| Formula | Space group | System | Method | Remark | Energy relative to the P3m1 order with 25% unlike pairs [meV/atom] |
|---|---|---|---|---|---|
| In2NP | P3m1 | P3m1 order with 38% unlike pairs | LDA | doubtful: it includes the strain energy of another functional's geometry | 8.782 |
| Cd5Hg3S8 | P3m1 | P3m1 order with 12% unlike pairs | TPSSh | doubtful: it includes the strain energy of another functional's geometry | -0.494 |
| Sn3SSe3Te2 | P3m1 | P3m1 order with 0% unlike pairs | PET-MAD-S 1.6 (machine-learned potential) | doubtful: it includes the strain energy of another functional's geometry | 0.523 |